Computed values

compound	symmetry	case	theory	calculated VBM–CBM gap [eV]	experiment
monoclinic Na$_{4}$BN$_{2}$(N$_{3}$)	P2/m, #10	-	hybrid DFT (HSE06)	3.05	-
tetragonal Cs$_{2}$HgI$_{2}$F$_{2}$	I4/mmm, #139	start: r²SCAN	GW (G₀W₀@r²SCAN)	3.90	-
hexagonal NaBaAs	P$\bar{6}$2m, #189	-	hybrid DFT (HSE06)	1.36	-
tetragonal Li$_{4}$LaAsI$_{4}$	I4/mmm, #139	-	G0W0 with spin-orbit coupling	0.50	-
cubic Cs3Sb	Fm-3m	-	hybrid DFT (HSE06)	1.27	band gap 1.6 eV (DO3)
trigonal KNi$_{2}$S$_{3}$	P$\bar{3}$m1, #164	-	hybrid DFT (HSE06)	1.26	-
hexagonal Ca$_{3}$SnO	P6$_{3}$/mmc, #194	-	DD-r²SCANH with spin-orbit coupling	1.04	-
InS	C2/m	-	hybrid DFT (HSE06)	1.51	InS (β, orthorhombic, Pnnm): band gap 2.07 eV (indirect)
cubic RbClO$_{4}$	-	-	hybrid DFT (HSE06)	7.24	-
Sc2Ge2O7	P41212	-	DFT (r2SCAN)	4.74	-
NaVN2	P4/nmm	-	hybrid DFT (HSE06)	0.82	-
orthorhombic TiNF	Imma, #74	-	hybrid DFT (HSE06)	2.28	-
rhombohedral RhPt$_{3}$Al$_{3}$Si	R3, #146	-	DFT (r2SCAN)	0.00	-
rhombohedral K$_{3}$Au$_{3}$As$_{2}$	R$\bar{3}$m, #166	-	hybrid DFT (HSE06)	1.39	-
orthorhombic PbInI$_{3}$	Cmcm, #63	-	BEEF-vdW	2.12	-
rock-salt BaTe	-	-	hybrid DFT (HSE06)	2.33	-
SiAsCl	Pmn21	-	hybrid DFT (HSE06)	2.34	-
HfTi2Se3S3	R3	-	hybrid DFT (HSE06)	0.61	-
tetragonal LiInTe$_{2}$	P$\bar{4}$m2, #115	-	hybrid DFT (HSE06)	1.69	LiInTe2 (chalcopyrite, I-42d): band gap 1.46 eV
tetragonal Tl$_{4}$CdI$_{2}$Br$_{4}$	P4/mnc, #128	-	r²SCAN+rVV10	2.56	-
cubic perovskite AgMgF$_{3}$	Pm$\bar{3}$m, #221	-	hybrid DFT (HSE06)	4.24	-
monoclinic BiSbO$_{3}$	P2$_{1}$/m, #11	-	r²SCAN+rVV10	2.83	-
monoclinic MgSc$_{2}$Te$_{2}$I$_{4}$	C2/m, #12	-	hybrid DFT (HSE06)	1.96	-
monoclinic ZrSn$_{2}$S$_{6}$	C2/m, #12	-	hybrid DFT (HSE06)	1.52	-
ZrNbInC	P-6m2	-	DFT (r2SCAN)	0.00	-
NaCa2SbS4	Fmm2	-	DFT (r2SCAN)	1.59	-
trigonal Nb$_{4}$BCS$_{2}$	P$\bar{3}$m1, #164	-	DFT (r2SCAN)	0.00	-
NaBaPO4	P3m1	-	hybrid DFT (HSE06)	6.49	-
monoclinic HAsO$_{2}$	Pc, #7	-	hybrid DFT (HSE06)	5.56	-
CoAs2	P21/c	-	hybrid DFT (HSE06)	0.27	band gap 0.35 eV (thermal gap, approximate)
AlOBr	Iba2	-	hybrid DFT (HSE06)	4.39	-
NaCuH2	I-42d	-	hybrid DFT (HSE06)	2.70	-